Simulation summary

orthorhombic Ir1 Si4 Ti3 in #26, neutral Si vacancy (site 1 of 4), 32-atom cell / LDA / DOS within ~0.4 eV of E_F: 0.601 states/eV per atom
GeSi7 in R3, As substituting for Ge, 1 in 4 / GFN1-xTB (tight binding) / DOS within ~0.4 eV of E_F: 0.224 states/eV per atom
HfZrMo4 in F-43m, Cr substituting for Mo, 25% Cr / PBEsol+SOC / DOS within ~0.4 eV of E_F: 0.705 states/eV per atom
monoclinic N2 Ti1 Zr1 in #6, Hf on the Ti site (site 1 of 3), 1 in 6 / PBEsol / DOS within ~0.4 eV of E_F: 0.395 states/eV per atom
FeSb3 skutterudite, Bi on the Sb site, 1 in 24 / r²SCAN / DOS within ~0.4 eV of E_F: 0.455 states/eV per atom / DOS spin polarization near E_F: -76.45 % / total magnetic moment per cell: 7.989 Bohr magnetons / maximum local spin moment: 1.337 Bohr magnetons
trigonal As2 C2 Te1 in #164 / rSCAN / DOS within ~0.4 eV of E_F: 0.225 states/eV per atom
tetragonal Ag1 Bi1 Br6 Cs1 Rb1 in #99 / LDA (remark: doubtful) / DOS within ~0.4 eV of E_F: 0.106 states/eV per atom
monoclinic Co6 Cu6 P7 Zr2 in #6 / PBE / DOS within ~0.4 eV of E_F: 0.557 states/eV per atom / DOS spin polarization near E_F: -1.40 % / maximum local spin moment: 0.446 Bohr magnetons
monoclinic Au1 Cu1 Ni2 Sn4 in #10, Co on the Ni site (next to 2 Cu and 6 Sn), 1 in 8 / PBEsol / DOS within ~0.4 eV of E_F: 0.453 states/eV per atom
hexagonal Nb1 Se4 W1 in #187, vanadium on the W site, 1 in 4 / GFN1-xTB (tight binding) / DOS within ~0.4 eV of E_F: 0.761 states/eV per atom
Pt3Sn in Cmmm, Bi substituting for Sn, under -1.5% of biaxial strain in the (110) plane, 1 in 8 / PBEsol / DOS within ~0.4 eV of E_F: 0.368 states/eV per atom
WTiS2Te2 in P-6m2, neutral Te-on-Ti antisite, 24-atom cell / PBE+D3(BJ) / DOS within ~0.4 eV of E_F: 0.363 states/eV per atom
NbTi3O8 in Cmmm / r2SCAN+rVV10 / DOS within ~0.4 eV of E_F: 0.498 states/eV per atom
monoclinic C2 Ni6 Sc1 Te2 in #6 / PBE / DOS within ~0.4 eV of E_F: 0.559 states/eV per atom
Heusler Ni2ZnGe, neutral Ni vacancy, 32-atom cell / WC / DOS within ~0.4 eV of E_F: 0.523 states/eV per atom
monoclinic Hf4 Ir1 Si8 Ti2 Zr1 in #6 / r2SCAN+SOC / DOS within ~0.4 eV of E_F: 0.401 states/eV per atom